DFT results

formula & space group & case & functional & remark & result & experimental value \\
\hline
CoNi3Si8 & R-3m & biaxially strained by +0.5% in the (0001) plane & PET-MAD-S 1.6 (machine-learned potential) & - & mean atomic volume 12.8 A^3/atom & - \\
SiCO4 & P2_1 & biaxially strained by +1.6% in the (010) plane & GGA-PBE & - & E_strain 2.625 meV per atom; mean in-plane stress σ_∥ (positive = tensile) 2.576 GPa & - \\
cubic barium metatitanate & Pm-3m & at 4 GPa & DFT-LDA & - & electron band mass 0.53 m₀ & BaTiO3 (P4mm): electron mass = 6.5 m_e (n-type) \\
Ba2Mn2OSe2F2 & I4/mmm & ferromagnetic (101) planes stacked antiferromagnetically & r2SCAN meta-GGA & doubtful: it includes the strain energy of another functional's geometry & energy referenced to the solution from a ferromagnetic initial guess -115.9 meV per Mn atom & - \\
ordered Ga0.5In0.5As & P4/mmm & - & SCAN & - & density of states N(E) averaged over approximately E_F ± 0.2 eV 0.347 states/eV per atom; average Fermi velocity 9.716 10⁵ m/s & - \\
spinel sodium wolframate & - & - & HSE06@PBE & - & calculated band gap 6.49 eV & - \\
B2NP & P3m1 & uniaxially strained by +0.5% along [1-100] & MACE-MPA-0 (machine-learned potential) & without LO-TO splitting & highest Γ-point phonon frequency 730 cm^-1 & - \\
ordered HfSe1.5S0.5 & - & 2D slab, uniaxial strain ε_xx = +0.8%, x ∥ shortest lattice vector & PBE0@PBE & - & ionization potential (IP) 6.40 eV & - \\
K2PtH6 & Fm-3m & +1.2% biaxial strain in the (110) plane & GGA-PBE & - & mass per unit volume 3.348 g cm⁻³; average nearest-neighbor distance 1.927 Å; minimum first-shell distance around K 2.897 Å; longest K–neighbour distance in the first coordination sphere 2.952 Å; strain component in the direction normal to (110) -0.874 % & - \\
SrFeO2 & P4/mmm & +2.4% biaxial strain in the (001) plane & r2SCAN meta-GGA & - & total magnetic moment per atom 0.91 μ_B/atom & - \\
ordered Zr0.5Ti0.5O2 & Cmmm & uniaxially strained by +1.5% along [001] & DFT-LDA & - & E_strain 2.781 meV per atom; longitudinal stress in uniaxial tension (+) or compression (−) 5.306 GPa & - \\
HfTaC2 & R-3m & ε = +2.4% along [1-100], all other strain components zero & GGA-PBE & - & average nearest-neighbor distance 2.273 Å; minimum first-shell distance around Hf 2.316 Å; longest Hf–neighbour distance in the first coordination sphere 2.341 Å & - \\